First-principles data

| formula | symmetry | theory | ε_1 at 633 nm | imaginary dielectric function ε_2(633 nm) |
|---|---|---|---|---|
| Ba2IrCu | Amm2 | DFT (r2SCAN) | 5.8 | 12 |
| TaMo2Cr | F-43m | DFT (r2SCAN) | 2.2 | 30 |